Within WC, zinc-blende BeS is found to have a mean atomic volume of 14.3 A^3/atom.